{"compound": "LaScAsTe", "space_group": "R3m", "method": "OFR2", "enthalpy of formation [eV atom⁻¹]": -1.57}